AlIr2NiZn2Zr3 (Amm2) by DFT (r2SCAN) -> modulus of the iridium nuclear quadrupole coupling e²Qq/h 683 MHz, highest Ir NQR frequency 343 MHz
AuCo2Ta2 (P4/mbm) by r²SCAN + SOC -> orbital magnetic moment of tantalum with spins along c -0.007 μ_B, orbital moment μL of Ta for spins parallel to the a axis -0.006 μ_B
Te53As47 glass by DFT (r2SCAN) -> dielectric constant κ (static) 19.994
spinel FeO4V2 by HSE06+D3 (remark: D3 may have made this false) -> net spin moment 0.00 μ_B/atom; vs observed: saturation moment per atom 0.151 μB (spinel, 4 K)
Ca3In2As4 (Pnnm), In on As's site, site 4g at 0.23 0.83 0 by DD-RSH-CAM (remark: further charges may be stable) -> E(0/−1) - E_VBM 0.61 eV, E_CBM - E(0/−1) 0.34 eV
O6PtSbSr (P312) by hybrid DFT (HSE06) -> highest Pt on-site moment magnitude within atom-centered spheres 0.40 μ_B, highest O on-site moment magnitude within atom-centered spheres 0.19 μ_B
CsFeMo2O8 (P-3), at 300 K by r²SCAN+U -> cutoff frequency for 50% of the phonon heat transport 62 1/cm
C12H12CaN2O8 (P21/c), Cl_O defect, site 4e at 0.3 0.57 0.54, in equilibrium with the phases into which the crystal would decompose by r²SCAN+rVV10 with HSE06 band edges -> defect formation energy E^f for a mid-gap Fermi level 1.35 eV
NpO6Rb4 (R-3c) by DFT (r2SCAN) -> electron effective mass me* along the c direction 32 m_0
F7RbVZr (Cmcm) by r²SCAN + SOC -> magnetocrystalline anisotropy energy 0.020 meV per magnetic atom
GeMgN2 (Cm), Ge_i defect by r²SCAN with HSE06 band edges (remark: further charges may be stable) -> E(+4/+2) - E_VBM 0.90 eV, E_CBM - E(+4/+2) 1.86 eV, E(+2/0) - E_VBM 1.90 eV, E_CBM - E(+2/0) 0.86 eV
O7STe2 (Pmn21), C_O defect, site 4b at 0.24 0.91 0.87 by r²SCAN+rVV10 with HSE06 band edges (remark: further charges may be stable) -> E(−1/−2) - E_VBM 3.02 eV, E_CBM - E(−1/−2) 1.93 eV
1L-SnS/1L-Bi2Te2S by r²SCAN+rVV10 with HSE06 band edges (remark: unreliable, as it has next to no gap; this method failed a lab check: barrier for holes) -> valence band lineup (Bi2Te2S measured from SnS) -0.424 eV
BiCuO2 (Immm) by DFT (r2SCAN) -> hole polaron effective mass 3.2 m_0
MoO8S2 (P-1) by r²SCAN+U+rVV10 shifted to the HSE06 gap -> direct absorption coefficient at 589 nm 6.2 per μm
CuDyPbSe3 (Pnma) by hybrid DFT (HSE06) (remark: 4f levels left out) -> calculated E_gap with SO coupling 1.68 eV, calculated lowest direct energy gap with spin–orbit effects 1.88 eV
AlC3Y3 (Pmma) by r²SCAN + SOC (remark: The undoped crystal's own electrons and holes change the coefficient by 10 μV/K or more up to 10²¹ per cm³ at 300 K, up to 10²¹ at 600 K and up to 10²¹ at 900 K, and the second set's often at heavier doping and lower temperature too. Those values, of which some even have their sign reversed, hang on the overlap, and on giving electrons and holes the same relaxation time. r2SCAN can close a real gap. HSE06 gives these bands no gap) -> intrinsic Sbb(900 K) 3 μV/K
CaCrO5Si (C2/c) by r²SCAN+U shifted to the HSE06 gap -> direct absorption coefficient at 589 nm 66 per μm
Ag2O3Ti (C2/c), holes by HSE06 + SOC -> maximum S²σ/τ at 600 K 15 ×10¹⁰ W/(m K² s), maximum S²σ/τ at 900 K 17 ×10¹⁰ W/(m K² s)
Ca6N3Se (P21/m) by r²SCAN shifted to the HSE06 gap -> refractive index in the long-wavelength limit 2.51, high-frequency dielectric constant 6.33, real refractive index (589 nm) 2.47, double refraction at long wavelengths 0.158, refractive-index anisotropy at 589 nm 0.494, E_onset (direct absorption, α = 1/μm) 1.41 eV
B-Ta2O5 (C2/c), interstitial Cr by r²SCAN with HSE06 band edges -> E(+4/+3) - E_VBM 1.38 eV, E_CBM - E(+4/+3) 3.32 eV, E(+3/+2) - E_VBM 3.91 eV, E_CBM - E(+3/+2) 0.78 eV, E(+2/+1) - E_VBM 4.04 eV, E_CBM - E(+2/+1) 0.66 eV
B6Na3O13V (P212121), on the r2SCAN structure by G0W0@r²SCAN -> calculated E_gap 6.45 eV
Ir4P2SnSr (P4/mmm), Mössbauer signal from 193Ir nuclei by DFT (r2SCAN) -> Ir Mössbauer ΔEQ 3.51 mm/s, electric field gradient Vzz at Ir 21.7 ×10²¹ V/m², ηQ(Ir) 0.55
Br6Cs2Tc (Fm-3m) by r²SCAN + SOC -> magnetocrystalline anisotropy energy 0.0057 meV per magnetic atom